First-principles data

crystal  case  method  remark  result
polar orthorhombic (Pca21) ZrO2 with Cr on 6.25% of the cation sites and compensating vacancies on 1.56% of the O sites  unstressed, one Zr30Cr2O63 SQS, uniform polarization inversion, SA-type oxygen displacement across the cation planes, Pbcm structure on the path  PBEsol  not checked against measurements  barrier height for polarization switching 164.8 meV per formula unit; energy difference between the reversed and initial states at fixed dopant positions 29.5 meV per formula unit; spontaneous polarisation along c, taken as half the switched charge 73.1 μC cm⁻²
ZrO2:(Y,Ta) in the polar Pca2₁ phase, on 3.12% and 3.12% of cation sites respectively  zero pressure, single Zr30YTaO64 SQS realization, lowest switching path found with all atoms free to move independently, 32 f.u.  LDA  not checked against measurements  barrier height for polarization switching 28.4 meV per formula unit
polar orthorhombic ZrO2 (space group Pca2_1) with 3.12% of the cations replaced by Sc and 1.56% of the anions replaced by F  unstressed, one Zr31ScO63F SQS, uniform polarization inversion, SA-type oxygen displacement across the cation planes, Pbcm structure on the path  r2SCAN  not checked against measurements  barrier height for polarization switching 138.6 meV per formula unit; energy difference between the reversed and initial states at fixed dopant positions 0.0 meV per formula unit; spontaneous polarisation along c, taken as half the switched charge 66.9 μC cm⁻²
polar orthorhombic HfO2 (space group Pca2_1) with 3.12% of the cations replaced by La and 1.56% of the anions replaced by F  zero pressure, single Hf31LaO63F SQS realization, lowest switching path found with all atoms free to move independently, 32 f.u.  r2SCAN  not checked against measurements  barrier height for polarization switching 64.3 meV per formula unit
polar orthorhombic (Pca21) HfO2 with La on 12.5% of the cation sites and compensating vacancies on 3.12% of the O sites  unstressed, one Hf28La4O62 SQS, uniform polarization inversion, SA-type oxygen displacement across the cation planes, Pbcm structure on the path  PBEsol  not checked against measurements; includes an atom's hop to another site  barrier height for polarization switching 178.2 meV per formula unit; energy difference between the reversed and initial states at fixed dopant positions 48.6 meV per formula unit; spontaneous polarisation along c, taken as half the switched charge 74.5 μC cm⁻²
polar orthorhombic (Pca21) HfO2 with Al on 6.25% of the cation sites and compensating vacancies on 1.56% of the O sites  (001) film at -2% biaxial strain, one quasi-random Hf30Al2O63 cell, uniform polarization reversal with oxygen crossing the cation planes, through Pbcm  r²SCAN+rVV10  not checked against measurements  barrier height for polarization switching 135.0 meV per formula unit; energy difference between the reversed and initial states at fixed dopant positions 15.2 meV per formula unit; spontaneous polarisation along c, taken as half the switched charge 70.7 μC cm⁻²
wurtzite GaN with Y on 16.7% of the cation sites  (0001) film at -3% biaxial strain, one quasi-random Ga40Y8N48 cell, uniform polarization reversal through the layered hexagonal structure  r2SCAN  not checked against measurements  barrier height for polarization switching 531.0 meV per formula unit; energy difference between the reversed and initial states at fixed dopant positions 4.5 meV per formula unit
B-doped wurtzite GaN with B on 4.17% of cation sites  (0001) thin film, in-plane biaxial strain -2%, one Ga46B2N48 quasirandom supercell, homogeneous ferroelectric switching along the path through the planar h-BN-like configuration  r²SCAN+rVV10  not checked against measurements  barrier height for polarization switching 631.1 meV per formula unit; energy difference between the reversed and initial states at fixed dopant positions 0.0 meV per formula unit
wurtzite GaN with Mg on 8.33% of the cation sites and Zr on 8.33% of the cation sites  stress-free, one quasi-random Ga40Mg4Zr4N48 cell, uniform polarization reversal through the layered hexagonal structure  LDA  not checked against measurements  barrier height for polarization switching 330.6 meV per formula unit; energy difference between the reversed and initial states at fixed dopant positions 3.0 meV per formula unit; spontaneous polarisation along c, taken as half the switched charge 128.0 μC cm⁻²
wurtzite AlN with Mg on 16.7% of the cation sites and V on 8.33% of the cation sites  stress-free, one quasi-random Al36Mg8V4N48 cell, lowest unconstrained path found for polarization reversal in 48 formula units  HSE06 on r²SCAN+rVV10 geometries  not checked against measurements  barrier height for polarization switching 80.4 meV per formula unit
polar orthorhombic (Pca21) HfO2 with Ca on 3.12% of the cation sites and compensating vacancies on 1.56% of the O sites  (001) film, -3% biaxial strain, Hf31CaO63 SQS cell, homogeneous polarization switching with polar and spacer layers interchanged  LDA  not checked against measurements  barrier height for polarization switching 74.3 meV per formula unit; energy difference between the reversed and initial states at fixed dopant positions 28.0 meV per formula unit; spontaneous polarisation along c, taken as half the switched charge 59.9 μC cm⁻²
germanium-doped ZrO2 in the polar Pca2_1 phase, Ge on 6.25% of cation sites  (111) film, -1% biaxial strain, Zr30Ge2O64 SQS cell, homogeneous polarization switching with polar and spacer layers interchanged  LDA  not checked against measurements  barrier height for polarization switching 14.9 meV per formula unit; energy difference between the reversed and initial states at fixed dopant positions 0.0 meV per formula unit; spontaneous polarisation along c, taken as half the switched charge 50.2 μC cm⁻²
wurtzite AlN with In on 33.3% of the cation sites  (0001) film at -3% biaxial strain, one quasi-random Al32In16N48 cell, lowest unconstrained path found for polarization reversal in 48 formula units  HSE06 on r²SCAN+rVV10 geometries  not checked against measurements  barrier height for polarization switching 91.0 meV per formula unit
polar orthorhombic HfO2 (space group Pca2_1) with 6.25% of the cations replaced by Sc and 3.12% of the anions replaced by F  zero pressure, single Hf30Sc2O62F2 SQS realization, lowest switching path found with all atoms free to move independently, 32 f.u.  r²SCAN+rVV10  not checked against measurements  barrier height for polarization switching 51.0 meV per formula unit
calcium- and silicon-codoped wurtzite AlN, with 8.33% and 8.33% of cation sites occupied, respectively  (0001) layer, +3% biaxial strain, one quasi-random Al40Ca4Si4N48 structure, lowest polarization-inversion path found with no constraint on the path, 48 formula units  LDA  not checked against measurements  barrier height for polarization switching 67.4 meV per formula unit
In-doped wurtzite AlN with In on 50% of cation sites  zero pressure, single Al24In24N48 SQS realization, lowest switching path found with all atoms free to move independently, 48 f.u.  PBEsol  not checked against measurements  barrier height for polarization switching 90.8 meV per formula unit